First-principles data

rev-vdW-DF2 gives RhO(MeCp) adsorbed on Rh(100) (remark: a bond is so stretched that an adsorbate may be little more than its pieces) a shortest bond from adsorbate Rh to surface Rh of 2.57 Å, a shortest bond from adsorbate C to surface Rh of 2.09 Å, a shortest bond from adsorbate O to surface Rh of 1.89 Å, a longest C-C bond length within the adsorbate of 1.50 Å, a Rh-H bond length within the adsorbate of 1.96 Å and a C-H bond length within the adsorbate of 1.15 Å.